DFT results

- amorphous InGaZnO4 (cooled at 270 K/ps), Zn atom (neighbours O at 1.91 and 1.96 Å; H at 1.55 Å; nearest metal Zn at 3.03 Å; 1.55 Å from the defect) at interstitial H (charge -1; as H on metal; nearest metals Zn at 1.6 Å, Ga at 2.4 Å, Ga at 2.6 Å, Zn at 3.3 Å and Zn at 3.4 Å): HSE06 ΔSCF on r2SCAN geometries (remark: not checked against measurements; a learned potential made the glass; usually not the lowest form at this charge; includes a lasting rearrangement of the glass; without the cell's charged background, about 0.2 eV higher per unit of positive charge) Zn 2p BE shift vs. mean Zn BE of the defect-free film 0.34 eV
- amorphous In-Zn oxide (In:Zn = 1:5), Zn atom (neighbours O at 1.97, 1.97, 1.99 and 2.02 Å; nearest metal Zn at 2.89 Å; 3.48 Å from the defect) at an O vacancy (charge +2; the missing O was bonded to 4 Zn; nearest metals Zn at 1.9 Å, Zn at 2.0 Å, Zn at 2.1 Å, Zn at 2.5 Å and Zn at 2.9 Å): r2SCAN ΔSCF (remark: not checked against measurements; a learned potential made the glass; without the cell's charged background, about 0.2 eV higher per unit of positive charge) Zn 2p BE shift vs. mean Zn BE of the defect-free film -0.07 eV
- a-In–Ga–Zn–O with cation ratio In:Ga:Zn = 1:1:2, Zn atom (with a share of the trapped electrons; neighbours O at 1.94, 1.96 and 2.16 Å; nearest metal Zn at 2.53 Å; 2.77 Å from the defect) at interstitial H (charge -1; as a hydroxyl; nearest metals Ga at 2.5 Å, Zn at 2.8 Å, In at 2.9 Å, Ga at 3.0 Å and Zn at 3.3 Å): LAK ΔSCF on r2SCAN geometries (remark: not checked against measurements; a learned potential made the glass; metals trap two of the electrons, and in HSE06 such forms are almost never as stable as charge +1; includes a lasting rearrangement of the glass; without the cell's charged background, about 0.2 eV higher per unit of positive charge) Zn 2p BE shift vs. mean Zn BE of the defect-free film 0.15 eV
- amorphous In-Ga-Zn oxide (In:Ga:Zn = 2:1:3), Zn atom (neighbours O at 1.89, 1.90, 1.98 and 2.16 Å; nearest metal Zn at 3.00 Å), defect-free, quenched sample 1: LAK ΔSCF on r2SCAN geometries (remark: not checked against measurements; a learned potential made the glass) Zn 2p BE shift vs. mean Zn BE of the defect-free film -0.04 eV
- amorphous InZnO_x (In/Zn = 1/2), Zn atom (neighbours O at 1.89, 1.93 and 1.97 Å; nearest metal Zn at 2.81 Å; 2.72 Å from the defect) at an O vacancy (charge +2; the missing O was bonded to 1 In and 3 Zn; nearest metals Zn at 2.0 Å, Zn at 2.2 Å, In at 2.4 Å, Zn at 2.7 Å and Zn at 3.3 Å): r2SCAN ΔSCF (remark: not checked against measurements; a learned potential made the glass; includes a lasting rearrangement of the glass; without the cell's charged background, about 0.2 eV higher per unit of positive charge) Zn 2p BE shift vs. mean Zn BE of the defect-free film 0.74 eV
- a-In–Ga–Zn–O with cation ratio In:Ga:Zn = 2:1:1, Zn atom (neighbours O at 1.89, 1.94 and 1.98 Å; H at 1.67 Å; nearest metal Zn at 2.99 Å; 1.67 Å from the defect) at an O vacancy holding one H (charge -1; as H on metal; the missing O was bonded to 3 In and 1 Zn; nearest metals Zn at 1.8 Å, In at 2.2 Å, In at 2.7 Å, In at 2.8 Å and In at 3.4 Å): r2SCAN ΔSCF (remark: not checked against measurements; a learned potential made the glass; it may ionize in a larger cell; metals trap two of the electrons, and in HSE06 such forms are almost never as stable as charge +1; without the cell's charged background, about 0.2 eV higher per unit of positive charge) Zn 2p BE shift vs. mean Zn BE of the defect-free film 0.31 eV
- ZnO, O-site vacancy neighboring Na incorporated on the Zn sublattice, charge +1, atom: Zn with 3 O at 1.88 to 1.89 Å, 2.5 Å from the defect: HSE06 ΔSCF on r2SCAN geometries (remark: such values missed their lab check, which had only other elements) Zn 2p binding energy shift with respect to the pristine bulk 1.53 eV
- a-In–Ga–Zn–O with cation ratio In:Ga:Zn = 3:1:2, Zn atom (neighbours O at 1.91, 1.93, 1.98 and 1.99 Å; nearest metal In at 3.00 Å), defect-free, quenched sample 2: LAK ΔSCF on r2SCAN geometries (remark: not checked against measurements; a learned potential made the glass) Zn 2p BE shift vs. mean Zn BE of the defect-free film -0.09 eV
- amorphous In-Ga-Zn oxide (In:Ga:Zn = 3:1:1), Zn atom (neighbours O at 1.97, 1.97, 1.99 and 2.11 Å; nearest metal In at 3.09 Å), defect-free, quenched sample 3: r2SCAN ΔSCF (remark: not checked against measurements; a learned potential made the glass) Zn 2p BE shift vs. mean Zn BE of the defect-free film -0.04 eV
- a-In–Ga–Zn–O with cation ratio In:Ga:Zn = 4:2:3, Zn atom (with a share of the trapped electrons; neighbours O at 1.93, 1.95 and 2.08 Å; nearest metal Ga at 2.53 Å; 1.68 Å from the defect) at an O vacancy (charge 0; the missing O was bonded to 1 In, 1 Ga and 1 Zn; nearest metals Ga at 1.6 Å, Zn at 1.7 Å, In at 2.3 Å, In at 3.0 Å and Zn at 3.1 Å): HSE06 ΔSCF on r2SCAN geometries (remark: not checked against measurements; a learned potential made the glass) Zn 2p BE shift vs. mean Zn BE of the defect-free film -0.20 eV
- amorphous GaZnO_x (Ga/Zn = 1/5), Zn atom (neighbours O at 1.89, 1.95 and 1.99 Å; H at 1.66 Å; nearest metal Zn at 3.10 Å; 1.66 Å from the defect) at an O vacancy holding two H (charge 0; as two H on metals; the missing O was bonded to 4 Zn; nearest metals Zn at 1.7 Å, Zn at 1.8 Å, Zn at 2.8 Å, Zn at 2.9 Å and Zn at 3.7 Å): r2SCAN ΔSCF (remark: not checked against measurements; a learned potential made the glass) Zn 2p BE shift vs. mean Zn BE of the defect-free film -0.09 eV
- a-In–Ga–Zn–O with cation ratio In:Ga:Zn = 1:1:4, Zn atom (neighbours O at 1.92, 2.01 and 2.01 Å; H at 1.66 Å; nearest metal Zn at 2.57 Å; 1.66 Å from the defect) at interstitial H (charge -1; as H on metal; nearest metals Zn at 1.7 Å, Zn at 1.8 Å, Zn at 2.4 Å, Zn at 2.6 Å and Zn at 2.6 Å): LAK ΔSCF on r2SCAN geometries (remark: not checked against measurements; a learned potential made the glass; usually not the lowest form at this charge; without the cell's charged background, about 0.2 eV higher per unit of positive charge) Zn 2p BE shift vs. mean Zn BE of the defect-free film 0.16 eV
- amorphous Al2O3 on amorphous InGaZn4O7, Zn atom (bonded to 3 O at 1.86 to 1.95 Å; 3.1 Å from the defect's centre; 1.6 Å into the amorphous InGaZn4O7 from the interface) at an O vacancy with 2 N in place of 2 O beside it (charge +3; spin moment 1 μB; 1.3 Å into the amorphous Al2O3 from the interface) in a stack: r2SCAN ΔSCF on HSE06 geometries (remark: atoms' shifts narrowly missed their lab check; one small model of the interface; the mean of any spin-split line; includes a wider rearrangement of the stack; atoms move off their sites) Zn 2p core-level shift with respect to the mean binding energy in the interior of a-InGaZn<sub>4</sub>O<sub>7</sub> without the defect 1.24 eV
- amorphous InZnO_x (In/Zn = 1/3), Zn atom (neighbours O at 1.97, 1.97, 2.00 and 2.04 Å; nearest metal Zn at 2.87 Å; 3.69 Å from the defect) at an O vacancy (charge +2; the missing O was bonded to 3 In and 1 Zn; nearest metals In at 2.0 Å, In at 2.2 Å, In at 2.6 Å, Zn at 2.8 Å and Zn at 2.9 Å): HSE06 ΔSCF on r2SCAN geometries (remark: not checked against measurements; a learned potential made the glass; includes a lasting rearrangement of the glass; without the cell's charged background, about 0.2 eV higher per unit of positive charge) Zn 2p BE shift vs. mean Zn BE of the defect-free film 0.11 eV
- amorphous InGa<sub>3</sub>Zn<sub>2</sub>O<sub>8</sub> capped with amorphous Al<sub>2</sub>O<sub>3</sub>, Zn atom (bonded to 5 O at 1.90 to 2.12 Å; 3.6 Å into the amorphous InGa3Zn2O8 from the interface) in a stack: HSE06 ΔSCF (remark: atoms' shifts narrowly missed their lab check; one small model of the interface) ΔE<sub>B</sub>(Zn 2p) referenced to the average line position inside the a-InGa<sub>3</sub>Zn<sub>2</sub>O<sub>8</sub> layer 0.05 eV
- a-In–Ga–Zn–O with cation ratio In:Ga:Zn = 2:1:2, Zn atom (neighbours O at 1.92, 1.92, 2.02 and 2.09 Å; nearest metal Zn at 2.98 Å; 2.65 Å from the defect) at interstitial H (charge +1; as a hydroxyl; nearest metals In at 2.6 Å, Zn at 2.7 Å, In at 2.7 Å, In at 2.7 Å and In at 2.8 Å): LAK ΔSCF on r2SCAN geometries (remark: not checked against measurements; a learned potential made the glass; without the cell's charged background, about 0.2 eV higher per unit of positive charge) Zn 2p BE shift vs. mean Zn BE of the defect-free film 0.15 eV